Computed values

| Crystal | Symmetry | Method | Remark | Density of states within about 0.2 eV of the Fermi level [states/eV per atom] |
|---|---|---|---|---|
| YCuBi2 | P4/nmm | N12 | doubtful | 0.346 |